Simulation summary

Task: estimate the r2SCAN meta-GGA result for Sr2ZrF8 [I-42m].
Answer: density-of-states mass of conduction electrons 5.7 mₑ, Nc at 300 K 3.5e+20 cm^-3, splitting between the lowest and second-lowest conduction bands 0.53 eV, effective mass of a hole (m*h) 7.2 mₑ, valence band DOS mass 16 mₑ and effective valence band density of states (300 K) 1.6e+21 cm^-3